{"compound": "monoclinic HfO2(-111) hydroxylated to 2.3 bridged and 2.3 terminal OH groups/nm²", "system": "surface Hf atom (bonded to 6 O, and to F of the adsorbate; 1.7 Å below the adsorbate-free surface's top heavy atom; Hf-O 2.12 to 2.26 Å, Hf-adsorbate F 1.97 Å; one of 2 alike) beside reacted NF3 (split into FN (on O) and 2 × F (on Hf)), at a coverage of 0.76/nm²", "method": "PBEsol ΔSCF on r2SCAN+rVV10 geometries", "remark": "its lab check passed, but had no case like this; other products may be lower; less sure for a transition metal in a compound", "ΔBE(Hf 4f7/2) vs. the substrate peak [eV]": 0.04}